{"formula": "scheelite-type bismuth orthoarsenate", "xc": "HSE06", "calculated band gap [eV]": 4.41}
{"formula": "CuSe3Br", "sg": "No. 53", "xc": "r²SCAN+rVV10", "calculated band gap [eV]": 1.08, "experimental value": "CuSe3Br (phase not stated): optical gap 2.0 eV (single crystal, 298 K, approximate value, spectral reflectance)"}